Calculated properties

GGA-PBE gives a sheet of MoO3 (+1.6% biaxial strain in its plane) an electron affinity (EA) of 6.44 eV.